Simulation summary

Q: What does DFT-HSE06 give for Au3Cu12Zn10Ag2 in C2/m (close pair) (remark: doubtful)?
A: The near-Fermi-level density of states (DOS, window half-width ≈ 0.4 eV) is 0.262 states/eV per atom.